Nb2CuAl in Pmmm, +2% biaxial strain in the (001) plane by rev-vdW-DF2 (remark: doubtful) → strain energy 8.763 meV/atom
O3Se3Sr2Ti2 in #65 by PET-MAD-S 1.6 (machine-learned potential) → atomic volume 18.4 A^3/atom
Si5Ge4Sn in R3m, -1.6% biaxial strain in the (0001) plane by PET-OMAD-S (machine-learned potential) → strain energy 5.439 meV/atom, mean in-plane stress (negative in compression) -2.496 GPa
ordered Hf0.5Ti0.5NbN2 in #25, ε_biax = +0.75% in the (001) plane by PET-MAD-S 1.6 (machine-learned potential) → atomic volume 10.8 A^3/atom